First-principles data

monoclinic Sn6Pd2Co [P21/c, monoclinic]; r2SCAN; density of states at the Fermi level: 0.44 per eV per atom
orthorhombic VRhNiS4 [Imma, orthorhombic]; r2SCAN; average partial charge on nickel by Bader partitioning: 0.66 e; average partial charge on rhodium by Bader partitioning: 0.60 e; average partial charge on vanadium by Bader partitioning: 1.54 e; average partial charge on sulfur by Bader partitioning: -0.70 e
orthorhombic YLaSi3 [Cmcm, orthorhombic]; r2SCAN; reflectivity (450 nm): 40 %; reflectivity (550 nm): 51 %; reflectivity (633 nm): 55 %; reflectivity (650 nm): 56 %
orthorhombic InScMgTe3 [Cmcm, orthorhombic]; r2SCAN+rVV10 shifted to the HSE06 gap; refractive index in the long-wavelength limit: 3.17; high-frequency dielectric constant: 10.1; refractive index at 589 nm: 4.08; long-wavelength refractive-index anisotropy: 0.051; birefringence (λ = 589 nm): 0.255; photon energy hν at the 1 per micron onset of direct absorption: 1.86 eV
Tl3MgCd2F9 [P-3m1]; r2SCAN; mean atomic volume: 15.7 Å³/atom
rhombohedral BiLi2IO6 [R-3, rhombohedral]; HSE06; calculated electronic band gap: 3.23 eV
TaW4Mo5 [P4/mmm]; r2SCAN; ρ × λ (worst axis): 9.93 ×10⁻¹⁶ Ω m²
hexagonal V3RbF9 [P6/mmm, hexagonal]; r2SCAN+U; μ_0M_s: 0.43 T; spin polarization at the Fermi level: 100 %
trigonal Fe2La2LiPo2O12 [P3, trigonal]; r2SCAN+U; distance to the convex hull: 78 meV atom⁻¹; ρ_calc: 6.37 g/cm3; formation energy with SOC: -1.902 eV per atom
tetragonal Sn6Ru4Mg [I-42m, tetragonal]; r2SCAN; small-sphere absorption in water over the 400–700 nm range: 8.1 μm²/μm³; small-sphere absorption in water over the 700–1350 nm range: 4.5 μm²/μm³
monoclinic RhAl2Li3O6 [C2/m, monoclinic]; r2SCAN; mh* at 6° from [101]: 3.9 m_e; hole effective mass along [010]: 4.5 m_e; mh* at 5° from [10−1]: 9.2 m_e
rhombohedral PbGeF6 [R-3, rhombohedral]; r2SCAN shifted to the HSE06 gap; photon energy hν at the 1 per micron onset of direct absorption: 6.95 eV; calculated onset–gap separation (E_onset − E_gap): 0.11 eV; photon energy hν at the 10 per micron onset of direct absorption: 7.21 eV; α_direct at λ = 589 nm: 0.00 per μm; theoretical maximum power conversion efficiency of a 0.5 μm thick solar cell from direct absorption: 0.0 %
MgCoGa5 [P4/mmm]; r2SCAN; mean atoms-in-molecules (AIM) basin volume for Mg: 5.8 Å3; mean atoms-in-molecules (AIM) basin volume for Co: 13.9 Å3; mean atoms-in-molecules (AIM) basin volume for Ga: 18.4 Å3
orthorhombic LaSi2P6 [Cmc21, orthorhombic]; r2SCAN+SOC; VB spin splitting: 2 meV; conduction band spin-splitting energy: 15 meV
orthorhombic NbTi6Sb [Amm2, orthorhombic], 121Sb Mössbauer spectrum; r2SCAN; Sb isomer shift relative to InSb: 2.61 mm/s; antimony nuclear quadrupole coupling e²Qq: -1.58 mm/s; Sb-site Vzz: 3.60 ×10²¹ V/m²; EFG asymmetry (Sb): 0.58
orthorhombic K2GaB5O10·4H2O [C2221, orthorhombic]; r2SCAN; electron density-of-states effective mass: 0.58 m_e; electron effective density of states (Nc) at 300 K: 1.1e+19 cm⁻³; energy separation to the next conduction band: 0.51 eV; effective mass of holes: 8.4 m_e; mh* (DOS): 9.4 m_e; VB effective density of states at 300 K: 7.3e+20 cm⁻³